Simulation summary

YWO4 in Cmmm; r2SCAN; lattice constant a 6.807 Å; lattice constant b 6.952 Å; lattice constant c 3.305 Å; density 7.151 g/cm³; mean distance to the nearest neighbour 2.004 Å; shortest distance from W to its first shell of neighbours 1.895 Å
SiSeS in Pccm, no. 49; mTASK; calculated band gap 3.74 eV
NbZrN2 in P-6m2, no. 187, in the unit cell of HfZrN2; LDA (remark: doubtful); mean Fermi velocity 4.007 10⁵ m/s
SrAuBi in P-6m2, no. 187; HSE06; calculated band gap 0.00 eV
TiRh4Al5 in P4/mmm, -2.25% biaxial strain in the (001) plane; r2SCAN; strain normal to the (001) plane 2.960 %
NaAuSe in Cmcm, no. 63; HSE06; calculated smallest direct gap 2.929 eV
Mn8Ge in I4/mmm, +0.8% biaxial strain in the (001) plane; r2SCAN; density of states within about 0.2 eV of the Fermi level 1.068 states/eV per atom; energy relative to the unstrained cell 0.924 meV/atom; mean in-plane stress, positive in tension 1.852 GPa
Sn2H2Cl4 in P21/c, no. 14, 1 GPa; LDA (remark: doubtful); mean electron mass 1.30 electron masses
W2MoCo2Ni7 in C2/m, no. 12, -1.5% (010) biaxial strain; HSE06; density of states within about 0.4 eV of the Fermi level 0.604 states/eV per atom
La12AlSn3 in P4/mmm, no. 123; r2SCAN; energy of formation -0.48 eV per atom
HfCSi2O8 in P3, no. 143; MACE-MPA-0 (machine-learned potential) (remark: without LO-TO splitting); top optical phonon 1215 cm⁻¹
Cr2TiTe2Se2 in Cm, no. 8, -1.5% strain along [100], no Poisson relaxation; SOGGA11; density of states within about 0.2 eV of the Fermi level 0.617 states/eV per atom; spin polarisation near the Fermi level 41.27 %; largest spin moment on one atom 3.066 μB
C5H11NO5 in Cc, no. 9, 2 GPa; HSE06+D3; longest distance from H to its first shell of neighbours 1.090 Å; change in volume -7.216 %
Cr4NiGaC2 in P-6m2, no. 187; LDA (remark: doubtful: it includes the strain energy of another functional's geometry); energy of formation -0.07 eV per atom
CoPd2IrGe8 in C2; r2SCAN; density of states within about 0.4 eV of the Fermi level 0.294 states/eV per atom
GeSiO4 in Fdd2, +1.5% uniaxial strain along [001]; GLLB-SC; calculated smallest direct gap 7.774 eV
Mg2Cd2ZnTe5 in Imm2; PET-OMat-S (machine-learned potential); shear modulus (Hill average) 14.00 GPa; Young's modulus (Hill average) 37.17 GPa; Poisson's ratio (Hill average) 0.328; longitudinal speed of sound in a polycrystal 3.394 km/s; transverse speed of sound in a polycrystal 1.718 km/s; elastic Debye temperature 176.7 K
SnGeSi in P-3m1, no. 164; HSE06; calculated band gap 0.00 eV
K2ScInO4 in P-6m2, +2% biaxial strain in the (0001) plane, other dimensions held; HSE06; calculated smallest direct gap 3.717 eV; energy relative to the unstrained cell 9.290 meV/atom; mean in-plane stress, positive in tension 5.332 GPa
MoRuIrO6 in P3m1, -3.6% biaxial strain in the (0001) plane; LDA; density of states within about 0.2 eV of the Fermi level 0.433 states/eV per atom; spin polarisation near the Fermi level 4.64 %; largest spin moment on one atom 1.216 μB
Nb2Se5 in Pmmn, no. 59, in the unit cell of V2Se5; r2SCAN+D3(BJ); mean distance to the nearest neighbour 2.467 Å; mean distance from the Nb site to its 5 nearest neighbours 2.536 Å
TiIn7 in Fm-3m, no. 225; r2SCAN; bulk modulus 58 GPa
Ga2In2B2AsSb5 in Pmm2, no. 25, 1.5 GPa; SCAN; density of states within about 0.4 eV of the Fermi level 0.047 states/eV per atom
W2CoAl3 in R-3m, -3% biaxial strain in the (0001) plane; LDA; density of states within about 0.2 eV of the Fermi level 0.304 states/eV per atom